First-principles data

| compound | symmetry | case | method | remark | result |
|---|---|---|---|---|---|
| hafnium interstitial in amorphous InGaZnO4 | - | in charge state +4, mean value across supercells | DFT-r2SCAN | a learned potential made the glass | Bader charge of Hf in the initial-state minimum before the hop 2.73 e; N↑ − N↓ in the initial state of migration 0.0 Bohr magnetons; nearest-neighbor distance of Hf in the initial state of migration 2.01 angstrom; glass strain energy at the initial minimum of the migration path 7.22 eV |
| monoclinic hafnium oxide | - | complex formed by Sc incorporated on the Hf sublattice and a Cu interstitial defect, charge state -2 | DFT-r2SCAN | - | Bader charge of one Hf atom 4.0 Å from the defect center 2.56 e; Bader charge of one O atom 4.1 Å from the defect center -1.36 e; Bader charge of one O atom 5.5 Å from the defect center -1.30 e; Bader charge of one Hf atom 5.6 Å from the defect center 2.63 e; Bader charge of one Hf atom 5.9 Å from the defect center 2.64 e |
| HfZrO4 | Pc | Ga on Hf's site next to Ti on Hf's site, polar orthorhombic phase, Hf and Zr in alternate (001) planes, charge -1 | DFT-r2SCAN | - | Bader charge of one Hf atom 5.5 Å from the defect center 2.66 e; Bader charge of one O atom 6.4 Å from the defect center -1.34 e |
| α-alumina | R-3c | complex formed by Ge incorporated on the Al sublattice and Hf incorporated on the Al sublattice, charge 0, atom: Hf with 6 O at 2.04 to 2.12 Å and 1 Ge at 2.56 Å, part of the defect | DFT-r2SCAN | - | ground-state Bader charge of Hf 2.50 e |